DFT results

DFT-PBE predicts that hexagonal-diamond germanium [P6<sub>3</sub>/mmc] (+3% uniaxial strain along [11-20], other dimensions held) has a calculated band gap of 0.00 eV.
DFT-PBE gives NiPdPtRu<sub>3</sub> [Pmm2] (on the lattice of Fe3PtPdNi) a calculated band gap of 0.00 eV.